We ran PBEsol on YSiGe in P6/mmm (4 + 4 superlattice) and found that its formation energy is -0.57 eV/atom.
We ran vdW-DF-C09 on Ca2PdIrIn in Pmmn (2 + 2 superlattice) (remark: doubtful: it includes the strain energy of another functional's geometry) and found that its formation energy is -0.59 eV/atom.